Computed values

ZrTaTi<sub>6</sub>Si<sub>8</sub> in No. 25 (8 GPa) was studied in MACE-MPA-0 (machine-learned potential), where its atomic volume equals 14.3 A^3/atom.
HfTi<sub>2</sub>VO<sub>8</sub> in No. 8 ((001) biaxial strain, ε = +3%) was studied in PBE+U, where its largest local magnetic moment (spin contribution) equals 1.067 Bohr magnetons.